First-principles data

At the harmonic transition-state theory on RPBE//rev-vdW-DF2 level, dissociation of adsorbed HCl into Cl* and H* on Mo(321) at a Cl precoverage of 9.0 nm⁻² (A = 1.11 nm²) (remark: the layer rearranges into a higher form than its reference, and a lower one may exist; the saddle is mainly another motion than the bond's breaking) shows a lg(k_fwd/s⁻¹) at 200 °C of 1.2, a lg(k_fwd/s⁻¹) at 300 °C of 3.2, a lg(k_fwd/s⁻¹) at 400 °C of 4.5, a log10 kb (s⁻¹ per site, unit coverages) at 300 °C of -0.2 and a log10 of the unblocked reaction probability per gas-surface encounter at 300 °C (no blocking by the layer) of -11.6.

According to r2SCAN+rVV10, the band of the bend of OH bonded to Ge (4 modes per cell) at the reacting site before the step O-H* + HfCl4 → O-HfCl3* + HCl on OH/H-terminated Ge(100)-(2×1) (one of each per dimer, all OH on the same side of the dimer row) (simulation cell of 1.3 nm²) has an intensity-weighted centroid of the harmonic frequencies of 950 1/cm and a harmonic frequency with H replaced by D of 702 1/cm.

At the transition-state theory on ωB97M-V//r2SCAN+rVV10 level, dimethylbis(methylcyclopentadienyl)hafnium adsorbed on a full inhibitor layer of bis(dimethylamino)dimethylsilane (bound by SiMe2(NMe2)2 + H* → SiC4H12N* + C2H7N; 2.1 per nm²), less one molecule per cell, on amorphous SiO2 surface with an OH density of 4.1 nm⁻² (supercell area of 1.45 nm²) (remark: not checked against measurements; one patch of a glass that a learned potential made; the reference layer relaxed to a lower form; the slab has a lower form; with estimated vibrations) shows an Arrhenius activation energy of molecular desorption at 250 °C of 0.93 eV, a log10 k_des (k_des in s⁻¹) for desorption of the intact molecule at 150 °C of 7.2, a log10 k_des (k_des in s⁻¹) for desorption of the intact molecule at 250 °C of 9.4 and a log10 k_des (k_des in s⁻¹) for desorption of the intact molecule at 350 °C of 10.8.

According to PBEsol, the [11-2] symmetric tilt GB Σ25(534) of body-centred cubic Nb (remark: the same calculation in r2SCAN missed its lab check; may depend on the cell's size) has a grain-boundary energy, γGB of 1.129 J/m^2.

According to transition-state theory on r2SCAN+rVV10 (no better than guessing on published processes), the initial uptake of tetrakis(tert-butoxo)hafnium after the inhibitor pyridine (100 Pa; a full layer wherever it stays) on clean Cu(111) vs. a-Si3N4 bearing 4.3 NH2/nm² and 4.3 NH/nm² (precursor gas at 10 Pa) (remark: this method missed its lab check on sticking probabilities; first steps on ideal surfaces, not a film's selectivity; one patch of a glass that a learned potential made; the slab has a lower form; this approach missed its lab check on selectivity; uptake on Cu(111) is rough) has a log10 of the ratio of the uptake rate on Cu(111) to that on Si3N4 at 150 °C of -36.1 and a log10 of the ratio of the uptake rate on Cu(111) to that on Si3N4 at 250 °C of -29.7.

According to CCSD(T)//PBE0-D3(BJ), the gas-phase reaction YCl2(OiPr) → YCl2 + OiPr (remark: not checked against measurements) has a bond dissociation enthalpy, ΔH_298 of 505.9 kJ mol⁻¹.

At the transition-state theory on r2SCAN+rVV10 (no better than guessing on published processes) level, the initial uptake of bis(ethylcyclopentadienyl)ruthenium after the inhibitor bis(dimethylamino)dimethylsilane (100 Pa; a layer with a one-molecule gap in each cell wherever it stays) on clean Ru(0001) compared with amorphous Ta2O5 with an OH density of 4.7 nm⁻² (precursor gas at 10 Pa) (remark: this method missed its lab check on sticking probabilities; first steps on ideal surfaces, not a film's selectivity; one patch of a glass that a learned potential made; the slab has a lower form; this approach missed its lab check on selectivity; uptake on Ru(0001) may be too high) shows a log10 of the ratio of the uptake rate on Ru(0001) to that on Ta2O5 at 150 °C of 23.5.

At the RPBE on rescaled r2SCAN geometries level, an additional O atom in a-Ti35Al15N50 (in one cell, at the highest saddle of the easiest endless path, with nearby atoms Ti 1.80, Ti 1.94, N 2.41 Å away, without zero-point energy) (remark: not checked against measurements; a most stable site has a host atom moved to another place, and a lower one may have been missed; for H in metallic glasses such barriers are mostly above the measured ones; a learned potential made the glass) shows an activation energy for diffusion of 2.75 eV.

At the rev-vdW-DF2 level, the transition state of boron in-diffusion at the Al–Ni-terminated NiAl(110) surface (between the most stable adsorbed and absorbed (≤ 2.15 Å deep) states of B, at 1.4 atoms/nm²) shows a lower of the two B vibrational frequencies perpendicular to the path (host atoms fixed) of 598 1/cm and a frozen-host vibration frequency of the boron atom for the harder of its two modes transverse to the path of 652 1/cm.

At the harmonic transition-state theory on rev-vdW-DF2 level, CH3C(CH3)N(a) → CH3C(CH2)N(a) + H(a) on the W(110) facet (remark: this method missed its lab check on barriers) shows a lg(k_fwd/s⁻¹) at 200 °C of 8.0, a lg(k_fwd/s⁻¹) at 300 °C of 8.9, a lg(k_fwd/s⁻¹) at 400 °C of 9.5 and a log10 kb (s⁻¹ per site, unit coverages) at 300 °C of 2.2.

At the rev-vdW-DF2 level, the ring-to-chain isomerization of adsorbed C6 on Si-terminated TaSi2(10-12) (chain-C6: a chain of bare carbon atoms, ring-C6: a ring of bare carbon atoms) (remark: not checked against measurements; the surface itself rearranges) shows an energy of reaction with all species adsorbed separately of -1.02 eV.

At the r2SCAN-D4//ωB97X-D3(BJ) level, the gas-phase dissociative ionization e⁻ + Ni(C2Me2)(CO)3 → Ni(CO)3⁺ + MeC≡CMe + 2 e⁻ (C2Me2: 2-butyne) (remark: not checked against measurements; the double hybrid and the other functionals disagree) shows a thermodynamic threshold energy at 0 K of 9.44 eV.

At the optB88-vdW//rev-vdW-DF2 level, N2 adsorbed on Co/Si-terminated CoSi(100) precovered with 15.4 Si per nm² (1.17 nm² cell) (remark: the same calculation in rev-vdW-DF2 missed its lab check on clean surfaces; it binds differently on the clean surface) shows an adsorption energy difference from the bare surface (positive if weaker) of 0.82 eV.

According to HSE06, a nitrogen vacancy defect (VN) in β-Si3N4 (charge +2, spin 1/2, on the N site with 3 Si at a mean 1.73 Å, about Cs symmetry, nucleus: N with 3 Si at 1.68 to 1.76 Å, 1.68 Å from the atom with the most spin, mean of 2 alike) (remark: this charge is never the stable one) has a ¹⁴N isotropic hyperfine coupling constant of 12.9 MHz, a ¹⁴N dipolar HFCC A_dip (A∥ = A_iso + 2A_dip) of 2.19 MHz, a ¹⁴N nuclear quadrupole coupling constant of -1.95 MHz, an asymmetry of the EFG tensor of 0.22, an atomic spin population (Voronoi partitioning) of 0.044 electrons and a PAW-sphere s spin population of the atom of 0.005 electrons.

At the ωB97M-V//ωB97X-D3(BJ) level, the gas-phase dissociative electron attachment e⁻ + SiI(NMe2) → SiI + NMe2⁻ (remark: not checked against measurements) shows a thermodynamic threshold energy at 0 K of 3.49 eV.

According to PBE0-D3(BJ) on r2SCAN+rVV10 geometries, one He atom in amorphous SiBCN containing 8 atomic percent hydrogen (modeled as Si28B24N54C8H10) (in the ring of 5 Si, 2 B and 7 N atoms forming one cell's bottleneck, centered 1.64 Å from the closest atom of the undeformed glass, with a closest contact of 1.75 Å between He and H) (remark: not checked against measurements; the glass is a bond-switching model) has an Ea for permeation (highest transition state on the easiest route through the glass vs. the free gas) of 0.22 eV and an activation energy for diffusion, from the most stable site to the top of the easiest path through the glass of 0.27 eV.

At the r2SCAN ΔSCF level, a vacancy of O in wurtzite BeO (P63mc) (charge -2, atom: Be with 3 O at 1.60 to 1.71 Å and 3 Be at 2.11 to 2.23 Å, 2.1 Å from the defect) (remark: such values missed their lab check, which had only other elements) shows a Be 1s binding energy shift with respect to the pristine bulk of -3.29 eV, an initial-state Be 1s binding-energy shift with respect to the pristine crystal of -2.59 eV and a final-state contribution to the Be 1s core-level shift relative to the perfect crystal of -0.70 eV.

According to r2SCAN+rVV10//rev-vdW-DF2, O2 adsorbed on Ru(0001) already carrying 5.9 C2H5 adsorbates per square nanometre (A = 1.02 nm²) (remark: the same calculation in rev-vdW-DF2 missed its lab check on clean surfaces; an adsorbed state may be short-lived) has a surface binding energy of the adsorbate, Eb (negative if bound) of -1.80 eV.

At the r2SCAN with HSE06 band edges level, interstitial K in zinc-blende GeSi (F-43m) (in the growth that favours it most, with chemical potentials relative to the elements of -0.58 eV for K) (remark: a lower state may be missing; not checked against measurements) shows a formation energy (charge +1, Fermi level at VBM) of 3.87 eV and a midgap formation energy of 4.42 eV.

At the HSE06 level, O at an interstitial site in amorphous InGaZnO4 formed by cooling at 3 K/ps (at a site where it rests at charge 0 as a peroxide ion, with O bonded to Ga at 2.06 Å, In at 2.37 Å, In at 2.44 Å, and O bonded to Ga at 1.86 Å, In at 2.44 Å) (remark: a learned potential made the glass; not checked against measurements, and a related check on crystals missed; the RPA puts such levels lower in energy; one site in one model; includes a lasting rearrangement of the glass) shows an Ec − ε(0/2-) of 0.89 eV.

According to LAK, AuCu3-type YIn3 (Pm-3m) (remark: not checked against measurements) has a ballistic conductance per unit area across the (001) plane of 0.645 ×10¹⁵ S/m², a ballistic conductance per unit area across the (110) plane of 0.644 ×10¹⁵ S/m², a ballistic conductance per unit area across the (111) plane of 0.631 ×10¹⁵ S/m² and an orientation-averaged ballistic conductance per unit area of 0.644 ×10¹⁵ S/m².

At the r2SCAN + transition-state theory with a kT/h prefactor level, a Si dangling bond (backed by two Si and one O) near the interface of SiO2 on Si(001) (1.2 Å into the Si from interface 1, total charge 0, reaction: Si-H + H2O → Si-OH + H2) (remark: one path at one site in one model; not checked against measurements) shows a common logarithm of the forward rate coefficient in s⁻¹, with zero-point correction, at 125 °C of -1.5 and a common logarithm of the forward rate coefficient in s⁻¹, with zero-point correction, at 400 °C of 4.6.

According to RPBE//r2SCAN+rVV10, the etch step *Al + *F → AlF(g) (the Al is an adatom, and takes F from the terrace) on Al(111) with 0.9 F/nm² on the terrace (cell area 1.10 nm²) (remark: not checked against measurements; a higher saddle may lie on the way) has an activation energy barrier of 0.03 eV, a reverse barrier from the adsorbed products of 0.15 eV and a maximum energy climb along the path through desorption, from any state to a later one of 0.55 eV.

At the a collision-limit estimate on PBE0-D3(BJ) level, the gas-phase reaction GeH3(OtBu) → GeH2(OtBu) + H (remark: not checked against measurements) shows an upper bound on log10(k∞/s⁻¹) at 200 °C of -19.6, an upper bound on log10(k∞/s⁻¹) at 300 °C of -13.3 and an upper bound on log10(k∞/s⁻¹) at 400 °C of -8.8.